First-principles data

## tetragonal BSi2Bi (I-42d, no. 122)
DFT (LDA) results
density of states within about 0.2 eV of the Fermi level: 0.155 states/eV per atom